{"formula": "reduced-density amorphous InGaZnO₄ (ρ = 5.53 g cm⁻³)", "case": "O atom (bonded to 2 In and 1 Ga; 3.03 Å from the defect) at interstitial H (charge -1; as a hydroxyl; nearest metals Zn at 2.4 Å, In at 2.5 Å, In at 2.5 Å, In at 2.6 Å and Ga at 2.9 Å)", "xc": "HSE06 on r2SCAN geometries", "remark": "such values missed their lab check; a learned potential made the glass; it may ionize in a larger cell; metals trap two of the electrons, and in HSE06 such forms are almost never as stable as charge +1", "¹⁷O quadrupole coupling C_Q (eQV_zz/h) [MHz]": 7.11}